{"compound": "single K atom adsorbed on a suspended 2H-WS2 monolayer", "method": "rev-vdW-DF2", "remark": "depends on the cell's size; not checked against measurements", "binding energy of the free neutral atom to the sheet (positive if bound) [eV]": 1.36}
{"compound": "intralayer interstitial B in free-standing monolayer WSe2 (2H phase)", "method": "HSE06", "remark": "the same atoms are lower as another defect; not checked against measurements", "binding energy of the free neutral atom to the sheet (positive if bound) [eV]": 3.21}
{"compound": "single O atom adsorbed on a suspended 2H-MoS2 monolayer", "method": "rev-vdW-DF2", "remark": "not checked against measurements", "binding energy of the free neutral atom to the sheet (positive if bound) [eV]": 3.65}
{"compound": "intralayer interstitial B in free-standing monolayer MoTe2 (2H phase)", "method": "HSE06", "remark": "not checked against measurements", "binding energy of the free neutral atom to the sheet (positive if bound) [eV]": 4.93}
{"compound": "single Si atom adsorbed on a suspended 2H-MoSe2 monolayer", "method": "rev-vdW-DF2", "remark": "the same atoms are lower as another defect; not checked against measurements", "binding energy of the free neutral atom to the sheet (positive if bound) [eV]": 1.34}